DFT results

Within DFT-LDA, wurtzite CdS (P6_3mc) is found to have a calculated E_g of 0.84 eV. In the lab, it shows a band gap of 2.42 eV (bulk).